Computed values

Formula	Case	Functional	Remark	Hf-177 isotropic HFCC [MHz]	¹⁷⁷Hf anisotropic hyperfine parameter b (A∥ = a + 2b) [MHz]
baddeleyite-type hafnium oxide	(N(O) + La(Hf)) complex, charge -1, spin 1/2, on the O site with 4 Hf at a mean 2.20 Å, about C1 symmetry, nucleus: Hf with 6 O at 2.04 to 2.29 Å and 1 N at 2.22 Å, 2.22 Å from the atom with the most spin	HSE06	this charge is never the stable one; the isotropic part lacks core polarization	-11.8	1.20